formula	space group	system	theory	remark	result
LiYPtSn	F-43m	-	WC	doubtful	CBM effective mass 1.12 m0
Cu2Al2SeS3	C2	-	GGA-PBEsol	-	⟨ε_∞⟩ 7.248; n_∞ (orientational average) 2.692
Sr4S3O	C2/m	-	r²SCAN	without LO-TO splitting	top zone-centre optical mode 310 1/cm
AlBAs2	P-4m2	-2% biaxial strain in the (100) plane	r²SCAN	without LO-TO splitting	top zone-centre optical mode 647 1/cm